Task: estimate the optB88-vdW//rev-vdW-DF2 result for the reaction Ir(acac)(CO)2(g) → Ir(s) + CH3C(O)CHCCH2(g) + 1/2 CO2(g) + 3/2 CO(g) + 1/2 H2O(g) (acac: acetylacetonate) (remark: this method missed its lab check, putting depositions too far uphill).
Answer: ΔEel for the reaction 2.72 eV, ΔrG at 200 °C, pi = 1 bar for every gas 0.61 eV, ΔrG at 300 °C, pi = 1 bar for every gas 0.21 eV and ΔrG at 400 °C, pi = 1 bar for every gas -0.18 eV